TiAlCa$_{2}$O$_{5}$ (space group Cc) | r2SCAN+U | Ti local moment: 0.67 μB
GaFe$_{2}$ (space group Pnma) | r²SCAN | Ga local moment: -0.10 μB
Na6Ni3MnSb2O12 (space group P2) | r2SCAN+U | Mn local moment: 4.25 μB
FeGe$_{2}$O$_{4}$ (space group P4$_{1}$22) | r2SCAN+U | Fe local moment: 3.42 μB
AgGd$_{2}$ (space group I4/mmm) | r²SCAN | Gd local moment: 7.44 μB
Sn$_{2}$ScY$_{2}$ (space group P4/mbm) | r²SCAN | Y local moment: 0.03 μB | Sc local moment: 0.11 μB
HfMnPt2 (space group P4/mmm) | r²SCAN | Hf local moment: -0.04 μB | Mn local moment: 4.05 μB | Pt local moment: 0.09 μB
CoFeV$_{2}$ (space group P4/mmm) | r²SCAN | V local moment: 0.78 μB | Fe local moment: -2.05 μB | Co local moment: 1.45 μB
Cl₈Pu₂U (space group C2/m) | r2SCAN+rVV10 | U local moment: -2.74 μB | Pu local moment: 5.11 μB
C$_{22}$H$_{24}$N$_{2}$NiO$_{8}$ (space group P$\bar{1}$) | r2SCAN+rVV10 | N local moment: 0.04 μB | Ni local moment: 1.67 μB
Ag2MnHCl6 (space group Pnnm) | r2SCAN+U | Ag local moment: -0.07 μB | Mn local moment: 3.96 μB
NaAgUS3 (space group P21/m) | r²SCAN | U local moment: 1.90 μB
PuK$_{2}$RbF$_{6}$ (space group P2$_{1}$/c) | r²SCAN | Pu local moment: 4.36 μB
AmRbSe$_{2}$ (space group R$\bar{3}$m) | r2SCAN+rVV10 | Am local moment: 6.01 μB | Se local moment: -0.14 μB
VCuRbCl$_{6}$ (space group C2) | r2SCAN+U+rVV10 | Cu local moment: -0.58 μB | V local moment: 1.72 μB
MnNi5Ge (space group P4/mmm) | r²SCAN | Mn local moment: 3.58 μB | Ge local moment: -0.05 μB